Computed values

1. amorphous InGaZnO4 (cooled at 3 K/ps), Ga atom (with a share of the trapped electrons; neighbours O at 1.88, 1.89 and 1.92 Å; nearest metal Ga at 2.60 Å; 1.68 Å from the defect) at an O vacancy holding one H (charge -1; as H on metal; the missing O was bonded to 1 In, 1 Ga and 2 Zn; nearest metals Ga at 1.2 Å, Ga at 1.7 Å, Ga at 2.8 Å, Zn at 3.0 Å and In at 3.3 Å): r2SCAN (remark: a learned potential made the glass; it may ionize in a larger cell; metals trap two of the electrons, and in HSE06 such forms are almost never as stable as charge +1) change in atomic-sphere s occupancy Δns (same atom, with the defect minus without) 0.11